B-Ta₂O₅, silver interstitial defect, in the growth that favours it most by r2SCAN with HSE06 band edges (remark: further charges may be stable) -> ΔH_f (E_F = E_VBM + E_g/2) 1.68 eV